DFT results

Formula	Space group	Theory	Enthalpy of mixing ΔH_mix from the I4/mmm end members Cs2TaCl4I2 and Cs2TaBr4I2 [meV/atom]
Cs2TaBrCl3I2	#42	r²SCAN+SOC	0.907